| compound | symmetry | system | method | remark | result |
|---|---|---|---|---|---|
| reaction AlH2* → AlH* + H* on η2-CuAl(001) | - | - | non-spin-polarized r2SCAN+rVV10//rev-vdW-DF2 in VASP | the same calculation in rev-vdW-DF2 missed its lab check; these minima needn't be the lowest | ΔE‡_fwd relative to the local minimum adjoining the TS on the reactant side 0.362 eV; reverse activation barrier from the local minimum immediately after the transition state 0.098 eV |
| Co | P63/mmc | triangular 10-atom Co islands on the (0001) surface, unreconstructed, one layer high on the crystal's own sites, 6×6 cell, one bounded by A steps (square microfacets) and one by B steps (triangular microfacets) | RPBE on rescaled PBEsol geometries | not checked against measurements; includes the corners and the periodic images | energy difference between A-step and B-step islands (E_A − E_B) 451 meV; energy of the A-step island relative to the B-step island, per interatomic spacing along the perimeter 33.6 meV |
| HfN | Fm-3m | in tension along [111], other stresses relaxed | DFT-r2SCAN | - | ρv² of the slowest elastic wave at 15% elongation 72.8 GPa; ρv² of the slowest elastic wave at 17.5% elongation 42.8 GPa |
| (0001)-oriented α-Al2O3 with a hydroxylated surface (15.3 bridging OH sites/nm²) | - | band of the Hf-O stretch of O bonded to two Al and Hf (mixed with the Al-O stretch of O bonded to two Al and Hf; one mode per cell) at the reacting site after the step O-HfCl3* + H2O → O-HfCl2(OH)* + HCl (earlier: HfCl4 binds at O-H and loses Cl as HCl), 1.4 nm² surface cell | DFT-PBEsol | such values missed their lab check in r2SCAN+rVV10; the product may have lower forms | ω_harm 754 cm^-1 |
| amorphous multicomponent oxide with In, Ga and Zn cations in a mole ratio of 2:3:1 | - | O atom (bonded to 2 Ga and 1 Zn; 3.31 Å from the defect) at an O vacancy (charge +2; the missing O was bonded to 2 Ga and 1 Zn; nearest metals Zn at 2.2 Å, In at 2.5 Å, Ga at 2.7 Å, Ga at 3.0 Å and Zn at 3.2 Å) | HSE06 on r2SCAN geometries | such values missed their lab check; a learned potential made the glass | ¹⁷O quadrupolar coupling constant C_Q 5.89 MHz |
| Sb_Ti substitutional defect in amorphous Ti38B25N37 | - | average over sites | RPBE on r2SCAN geometries | not checked against measurements; a learned potential made the glass; sites were chosen for an easy hop of the host's atom | energy barrier for hopping into an adjacent Ti vacancy 0.83 eV |
| InF3 + CH3CH(CH3)OH → In(CH3CH(CH3)O)F2 + HF (protonolysis, gas phase) | - | - | ωB97M-V//ωB97X-D3(BJ) | - | ΔH_rxn at 298 K 12.1 kJ/mol; Gibbs free energy of the products relative to the reactants at 100 °C and 1 bar 23.5 kJ/mol; Gibbs free energy of the products relative to the reactants at 200 °C and 1 bar 27.3 kJ/mol; Gibbs free energy of the products relative to the reactants at 300 °C and 1 bar 31.1 kJ/mol; Gibbs free energy of the products relative to the reactants at 400 °C and 1 bar 34.9 kJ/mol |
| (2×1) Si(100) with F on every dimer atom, one each | - | etch step (*Si)2SiF2 + Br(g) → (*Si)SiBrF2 + *Si• (Br• breaking the Si-Si back bond; once the site has reacted with 1 F2), 1.18 nm² supercell | r2SCAN+rVV10 | not checked against measurements; the path was followed in a higher electronic state; without the halogen atom's spin-orbit coupling | reaction energy from the separated reactants to the product -1.49 eV |
| fluorine adatom on tungsten (211) | - | - | DFT-PBEsol | not checked against measurements | ΔE_ads from the free atom (negative = exothermic) -6.120 eV |
| indium gallium oxide (amorphous, 1 In per 2 Ga) | - | Ga atom (bonded to 4 O; 3.99 Å from the defect) at an O vacancy holding one H (charge -1; as H on metal; the missing O was bonded to 1 In and 3 Ga; nearest metals Ga at 1.7 Å, Ga at 1.9 Å, Ga at 2.2 Å, In at 2.5 Å and Ga at 3.4 Å) | DFT-r2SCAN | such values missed their lab check; a learned potential made the glass; it may ionize in a larger cell; metals trap two of the electrons, and in HSE06 such forms are almost never as stable as charge +1 | NQCC C_Q for Ga-71 -21.9 MHz; electric field gradient asymmetry parameter 0.79 |
| W_6 cluster supported on bare rutile TiO2(110) | - | putative global minimum, unreacted with the surface | r2SCAN+rVV10 | this method missed its lab check; depends on the slab's thickness | energy per metal atom referenced to the bulk phase of the metal 2.48 eV; energy released per atom on forming the adsorbed cluster from free gas-phase atoms (positive if exothermic) 5.88 eV |
| gas-phase reaction of Zr(N(CH3)2)4 with SiH4 to form Zr(N(CH3)2)3(SiH3) and HN(CH3)2 | - | - | transition-state theory with Eckart tunneling on PW6B95-D3(BJ)//ωB97X-D3(BJ) | not checked against measurements | base-10 logarithm of the limiting high-pressure rate constant k_∞ in cm³ molecule⁻¹ s⁻¹ at 100 °C -27.2; base-10 logarithm of the limiting high-pressure rate constant k_∞ in cm³ molecule⁻¹ s⁻¹ at 200 °C -24.2; base-10 logarithm of the limiting high-pressure rate constant k_∞ in cm³ molecule⁻¹ s⁻¹ at 300 °C -22.2; base-10 logarithm of the limiting high-pressure rate constant k_∞ in cm³ molecule⁻¹ s⁻¹ at 400 °C -20.7 |
| inward diffusion of H at the Pd(111) surface | - | the most weakly bound atom of an adsorbed layer of 10.1 H atoms/nm² (6 per cell), with the others left on the surface, from its most stable site up to 2.15 Å deep to that 2.15 to 4.3 Å deep, no tunneling | BEEF-vdW + harmonic transition-state theory on rescaled rev-vdW-DF2 geometries and vibrations | not checked against measurements | decadic logarithm of the 200 °C rate coefficient in s⁻¹ 10.2; decadic logarithm of the 300 °C rate coefficient in s⁻¹ 10.6; decadic logarithm of the 400 °C rate coefficient in s⁻¹ 10.9 |
| F⁻ attack on a Si(GeH3)(OH)2-GeH3 cluster representing SiGe with Si–Ge bond rupture in aqueous medium | - | 4 added explicit waters, c(etchant) = 1 mol/L, along the associative path | ωB97M-V/C-PCM//B3LYP-D4 | this method missed its lab check; the change with temperature is unreliable; ωB97M-V's barriers for Ge and SiGe are far above those from measured etch rates | base-10 logarithm of the per-bond Eyring rate in s⁻¹ at 80 °C and an etchant concentration of 1 mol L⁻¹ 7.7 |
| one additional Cl atom incorporated in an amorphous Ru70Ta30 matrix | - | in one cell, at the most stable site, with nearby atoms Ru 2.34, Ru 2.38, Ta 2.46, Ta 2.49, Ru 2.84 Å away, without zero-point energy | RPBE on rescaled r2SCAN geometries | not checked against measurements; a learned potential made the glass | E_sol (most stable site, per atom, vs. Cl2 gas) 0.94 eV |
| zircon-type hafnium silicate | - | B–Y defect pair (BSi–YHf), lowest-energy configuration for each charge state | DFT-r2SCAN | the supercell may bias an open shell's anisotropy; not checked against measurements | dE_f/dε_∥ ((001) biaxial strain, tension positive, charge state -1, E_F = E_VBM) -50 meV/%; dE_f/dε for uniaxial stress ∥ [100] (ε > 0 in tension, q = -1, E_F = E_VBM, min. over orientations) -27 meV/%; upper limit over orientations of the formation energy vs. tensile strain slope, uniaxial stress along [100], charge -1, Fermi energy at the valence band edge -20 meV/% |
| ordered Si0.5Ge0.5 | F-43m, cubic | recoil event initiated on the silicon sublattice, PKA coordinated by 4 Ge, 144-atom supercell, 0 K, recoil direction [-1 0.15 0.55], 46° from the direction to a bonded neighbor, impact parameter 1.1 Å with the Ge atom 4.5 Å ahead, single trajectory, PKA energy 29.7 eV | r2SCAN molecular dynamics | - | potential energy relative to the perfect crystal at 413.19 fs 17.42 eV; potential energy relative to the perfect crystal at 618.84 fs 14.82 eV; potential energy relative to the perfect crystal at 929.35 fs 12.66 eV; potential energy relative to the perfect crystal at 1396.23 fs 8.22 eV |
| one Na atom on free-standing pristine graphene, at 4% biaxial tension | - | at the transition state for passing through | r2SCAN+rVV10 | - | absolute out-of-plane displacement from the sheet mid-plane 0.19 Å; Bader charge of Na 0.81 e; m_Hirshfeld(Na) 0.06 μB; total magnetisation 1 μB; distance of closest approach between Na and C atoms 2.08 Å; deformation energy, E_def, of the 2D sheet 12.31 eV |
| CH3 adsorbed on Al-terminated Al3Ta(110) precovered with 9.3 C per nm² | - | 1.4 nm² cell | r2SCAN+rVV10//rev-vdW-DF2 | the same calculation in rev-vdW-DF2 missed its lab check on clean surfaces; the surface itself rearranges; the layer rearranges into a lower form than its reference; the layer has a lower arrangement that the search missed; the search may have missed a lower arrangement of the layer; may include a further rebuilding of the surface | energy of adsorption (negative = exothermic) -2.62 eV |
| the aqueous cleavage of the Si-O bond of Si(OH)2F-OSi(OH)3 (a cluster model of SiO2) by HF | - | 2 further explicit waters, etchant at 1 mol/L, associative path | ωB97M-V/C-PCM//B3LYP-D4 | this method missed its lab check | reactant-complex free energy at 25 °C, referenced to the free reactants 24.2 kJ/mol; Gibbs free energy of the first transition state (Si-F bond formation and H transfer) relative to the separated reactants at 25 °C 49.5 kJ/mol; ΔG of the first intermediate (adduct) vs. separated reactants at 25 °C 41.4 kJ/mol; free energy of the hydrogen-transfer transition state TS2 with respect to the isolated reactants at 25 °C 46.3 kJ/mol; ΔG(separated reactants → adduct Int2) at 25 °C 35.9 kJ/mol; Gibbs free energy of TS3 (Si-O bond cleavage) relative to the separated reactants at 25 °C 40.3 kJ/mol |
| sinoite (disilicon dinitride oxide) | - | vanadium atom occupying a Si lattice site, charge 0, spin 1/2, about C1 symmetry, nucleus: Si with 1 O at 1.62 Å and 3 N at 1.70 to 1.73 Å, 3.01 Å from the atom with the most spin | DFT-HSE06 | the isotropic part lacks core polarization | Si-29 contact hyperfine constant -10.3 MHz; ²⁹Si anisotropic hyperfine parameter b (with A∥ = a + 2b) -1.35 MHz |
| MoCl5 adsorbed on Si-terminated tetragonal MoSi2(112) precovered with 3.2 N(CH3)2 per nm² | - | 1.24 nm² cell | r2SCAN+rVV10//rev-vdW-DF2 | the same calculation in rev-vdW-DF2 missed its lab check on clean surfaces | energy of adsorption (negative = exothermic) -2.78 eV |
| (001)-oriented SnF4 surface | - | reaction Sn(N2H4)* + N2H4(g) → Sn(N2H4)2* at a top Sn atom (originally bonded to 6 F), 1.65 nm² supercell | HSE06-D3(BJ)//r2SCAN+rVV10 | not checked against measurements | ligand-uptake reaction energy -1.27 eV |
| reaction 1/2 [RhCl(PF3)2]2(g) + 1/4 N2H4(g) → Rh(s) + 2 PF3(g) + 1/4 N2(g) + HCl(g) | - | - | ωB97M-V with measured sublimation enthalpies | this method missed its lab check | change in enthalpy on reaction, ΔH, at 298 K 0.45 eV |